First-principles data

[r²SCAN] D019 Fe3Ga: imaginary part of the interband dielectric function at 3 eV = 14, imaginary part of the interband dielectric function at 5 eV = 6.5
[r²SCAN] tetragonal Rh3IrIn4 (P4/mmm): imaginary part of the interband dielectric function at 3 eV = 11, imaginary part of the interband dielectric function at 5 eV = 8.0
[r²SCAN] tetragonal Ni4Pt5 (I4/mmm): imaginary part of the interband dielectric function at 3 eV = 12, imaginary part of the interband dielectric function at 5 eV = 5.3
[r²SCAN] tetragonal CaCu2Sb2 (I4/mmm): imaginary part of the interband dielectric function at 0.5 eV = 13, imaginary part of the interband dielectric function at 0.75 eV = 18, imaginary part of the interband dielectric function at 1 eV = 19, imaginary part of the interband dielectric function at 1.25 eV = 26, imaginary part of the interband dielectric function at 1.5 eV = 18, imaginary part of the interband dielectric function at 2 eV = 10
[r2SCAN+rVV10] monoclinic AuSn2GeTe4 (P2/m): imaginary part of the interband dielectric function at 3 eV = 15, imaginary part of the interband dielectric function at 5 eV = 3.3
[r²SCAN] tetragonal Ba2RhGa7 (P-4m2): imaginary part of the interband dielectric function at 0.5 eV = 54, imaginary part of the interband dielectric function at 0.75 eV = 48, imaginary part of the interband dielectric function at 1 eV = 31, imaginary part of the interband dielectric function at 1.25 eV = 22, imaginary part of the interband dielectric function at 1.5 eV = 31, imaginary part of the interband dielectric function at 2 eV = 22
[r²SCAN] orthorhombic CaMg6Ni6 (Immm): imaginary part of the interband dielectric function at 0.5 eV = 67, imaginary part of the interband dielectric function at 0.75 eV = 40, imaginary part of the interband dielectric function at 1 eV = 30, imaginary part of the interband dielectric function at 1.25 eV = 26, imaginary part of the interband dielectric function at 1.5 eV = 22, imaginary part of the interband dielectric function at 2 eV = 14
[r²SCAN] hexagonal Sc2Al (P6_3/mmc): imaginary part of the interband dielectric function at 3 eV = 14, imaginary part of the interband dielectric function at 5 eV = 5.3
[r²SCAN] orthorhombic Sc5Ni2Al4 (Pbam): imaginary part of the interband dielectric function at 0.5 eV = 59, imaginary part of the interband dielectric function at 0.75 eV = 36, imaginary part of the interband dielectric function at 1 eV = 35, imaginary part of the interband dielectric function at 1.25 eV = 29, imaginary part of the interband dielectric function at 1.5 eV = 23, imaginary part of the interband dielectric function at 2 eV = 19
[r²SCAN] cubic TiRhPtZn (F-43m): imaginary part of the interband dielectric function at 0.5 eV = 26, imaginary part of the interband dielectric function at 0.75 eV = 33, imaginary part of the interband dielectric function at 1 eV = 35, imaginary part of the interband dielectric function at 1.25 eV = 19, imaginary part of the interband dielectric function at 1.5 eV = 13, imaginary part of the interband dielectric function at 2 eV = 17
[r²SCAN] MnPd4Au4 (I4/mmm): imaginary part of the interband dielectric function at 0.5 eV = 25, imaginary part of the interband dielectric function at 0.75 eV = 16, imaginary part of the interband dielectric function at 1 eV = 23, imaginary part of the interband dielectric function at 1.25 eV = 23, imaginary part of the interband dielectric function at 1.5 eV = 20, imaginary part of the interband dielectric function at 2 eV = 16
[r²SCAN] orthorhombic YGaSi (Imma): imaginary part of the interband dielectric function at 0.5 eV = 55, imaginary part of the interband dielectric function at 0.75 eV = 44, imaginary part of the interband dielectric function at 1 eV = 39, imaginary part of the interband dielectric function at 1.25 eV = 33, imaginary part of the interband dielectric function at 1.5 eV = 31, imaginary part of the interband dielectric function at 2 eV = 20